Calculated properties

r2SCAN run on AsRh [Pnma], H_i center finished: binding energy of an extra hydrogen atom to the host lattice = -1.27 eV, ΔV on adding one H atom = 5.4 Å^3, net cell magnetic moment change ΔM for one added H atom = 0.00 Bohr magnetons
HSE06 run on CrO6Sr2W [C2/m] finished: computed band gap Eg = 0.00 eV
r2SCAN run on Bi2Cd3I12 [P-31m] finished: bulk modulus B0 = 10 GPa
r2SCAN run on Au3CuPa2 [P6/mmm] finished: formation energy = -0.46 eV/atom
r2SCAN run on NaO9RbSi4 [R3] finished: computed band gap Eg = 4.90 eV
r2SCAN run on Nb2Ga2GeSi [Amm2] finished: bulk modulus B0 = 153 GPa
r2SCAN+U+rVV10 run on Mn3O8Te2 [C2/c] finished: bulk modulus B0 = 55 GPa
r2SCAN+rVV10 run on MgSiTe3 [P-1], (-111) surface plane finished: surface energy per unit area = 0.27 J m⁻²
r2SCAN+rVV10 run on As2Cl9Rb3 [P-3m1] finished: magnetization M = 0.00 μB per atom
r2SCAN run on Hf8W8C16H [P-6m2], nonmagnetic calculation finished: cell volume per atom = 10.9 Å³/atom
r2SCAN run on MoO3 [P-62m], (10-10) surface plane (remark: may be polar) finished: surface energy per unit area = 1.87 J m⁻²
HSE06+D3 run on AlCd2LiMg2Te6 [C222] finished: magnetization M = 0.00 μB per atom